First-principles data

formula	space group	case	theory	remark	result
VHfMoC3	P-3m1	-	HISS+SOC	-	calculated bandgap energy 0.00 eV
YScAl4	F-43m	-	r2SCAN	without LO-TO splitting	top zone-centre optical mode 429 cm^-1
La4TeSe3Cl4	Fmm2	-	r2SCAN+D3(BJ)	-	volumetric mass density 4.520 g/cm³; mean NN distance 2.901 Å; lattice parameter a 8.944 Å; b lattice parameter 11.58 Å; cell parameter along the c axis 15.07 Å; avg. distance from Se to its 4 NNs 3.002 Å
W2RhCo	I4/mmm	-	HSE06	-	mean atomic volume 13.6 Å³/atom
MoPt2Zn	P4/mmm	-	vdW-DF-cx	-	lowest zone-centre optic mode frequency (negative when imaginary) 96.44 cm^-1
VPd2Au	P4/mmm	-	r2SCAN	-	mean density of states in a window of roughly ±0.2 eV centred on EF 0.833 states/eV per atom; average Fermi velocity 4.317 10⁵ m/s; intraband plasma frequency ωp (isotropic average) 6.045 eV; Drude plasma frequency for light polarized in the basal plane 6.535 eV; intraband plasma frequency ωp (E ∥ c) 4.918 eV; ρ × λ (directional average) 7.386 10⁻¹⁶ Ω m²
Na2Pb2S3	C2/m	ε = +1.5% along [001], all other strain components zero	r2SCAN+rVV10+SOC	-	calculated lowest direct band-gap energy E_dir 1.265 eV
W6Ge2P	P-62m	-	HSE06	doubtful: it includes the strain energy of another functional's geometry	formation energy per atom 0.16 eV atom⁻¹
Ag2GaSn	P4/mmm	-	PBEsol	-	formation energy per atom 0.03 eV atom⁻¹
TiAgAl5	P4/mmm	-	r2SCAN	-	resistivity ρ at 300 K 29.0 micro-ohm cm
Cd3HgSTe3	P3m1	-	LDA	-	formation energy per atom -0.35 eV atom⁻¹
Mg2AgSb	Fm-3m	-	PBEsol	-	formation energy per atom -0.15 eV atom⁻¹
ordered Rb2Te0.5Se0.5	P4/mmm	-	TM	doubtful	hole effective mass (harmonic mean over directions) 2.642 m_e
Cs2ZnF4	I4/mmm	in the unit cell of Fr2ZnF4	HSE06	-	calculated bandgap energy 6.58 eV
LaMn2AlGaC	P4mm	-	HSE06	doubtful	lowest zone-centre optic mode frequency (negative when imaginary) 133.9 cm^-1
Ga4PAs2Sb	Amm2	-	LDA	without LO-TO splitting	top zone-centre optical mode 341 cm^-1
GeTa2C2Sn	I-4m2	-	LDA	without LO-TO splitting	top zone-centre optical mode 670 cm^-1
ordered Zr0.5Ti0.5S2	P-3m1	-2.25% biaxial strain parallel to (0001), zero out-of-plane strain	r2SCAN+rVV10	-	strain energy per atom 12.91 meV atom⁻¹; mean in-plane stress (negative in compression) -4.423 GPa
double perovskite Sr2AlNbO6	-	ε = +4.5% along [111], all other strain components zero	PBEsol	-	calculated bandgap energy 2.87 eV
ordered Hg0.25Zn0.75Te	Pmm2	-	HSE06	-	calculated bandgap energy 1.44 eV
YLuPdZnO6	R3	-	LDA	doubtful: it includes the strain energy of another functional's geometry	ΔE_mix vs. R-3 Y2PdZnO6 and R-3 Lu2PdZnO6 0.910 meV atom⁻¹
Mg2GaSi	Amm2	-0.75% axial strain in the [100] direction	r2SCAN	-	maximum distance from Ga to its first-shell neighbors 2.921 Å; avg. transverse strain εT 0.136 %
MoTaCN	P31m	-	PET-OMat-S (machine-learned potential)	without LO-TO splitting	top zone-centre optical mode 752 cm^-1
FrNa2TaO4	I-42m	-	HISS	-	effective mass of electrons 0.49 m_e